Simulation summary

We ran DFT-HSE06 on a vacancy–Li defect pair (v_Mg–Li_Mg) in rocksalt MgO (charge -1, S = 1, approximately C2v symmetry) and found that its sum of Li atomic spin populations is -0.01 electrons, its sum of Mg atomic spin populations is -0.01 electrons and its sum of O atomic spin populations is 2.02 electrons.